First-principles data

Crystal, Space group, System, Theory, Remark, Total magnetic moment per atom [μB/atom]
Fe3Pd, Cmmm, -, GGA-PBE, -, 2.08
MnCo2Si, -, "(110) surface slab, t ≈ 8 Å, outermost Co atoms replaced with Rh", r2SCAN meta-GGA, -, 1.20
TiMoCN, "P3m1, no. 156", -, GGA-PBE, -, 0.19
stranskiite (CuZn2As2O8), -, -, r2SCAN+D3(BJ), -, 0.08
CoTiO3, R-3, "(0001) surface, 9.3 Å film", GGA-PBE, -, 0.60
CrOCl, Pmmn, "sheet, 2 layers", LDA+U, -, 1.00
TiVO4, "Cmmm, no. 65", -, GGA-PBE, -, 0.17
ferrous metasilicate (FeSiO3), "C2/c, no. 15", -, r2SCAN+rVV10, -, 0.80
rhombohedral vanadium(III) oxide, -, "(0001) surface plane, slab thickness = 4.8 Å", AM05, -, 0.79
MnNiAl2, "P4/mmm, no. 123", "(110) surface plane, slab thickness = 4.0 Å", GGA-PBE, -, 0.82
CsRbMnHgF6, F-43m, -, PBEsol+U, -, 0.50
lithium vanadium oxyfluoride (Li2VO2F), -, "(100) surface slab, ≈9-Å-thick layer with the outermost V substituted by Fe, indices in the ordered crystal's lattice basis", DFT-LDA, -, 0.31
MgCdHf2Re4Fe4, "P1, no. 1", -, GGA-PBEsol, -, 0.37
VGaO3, "R-3, no. 148", -, AM05, -, 0.40
AgCoAlO3, "Imm2, no. 44", -, r2SCAN meta-GGA, not the ground state, 0.50
cobalt (Co), "Fd-3m, no. 227", "(111) surface plane, slab thickness = 9.4 Å", GGA-PBE, -, 1.74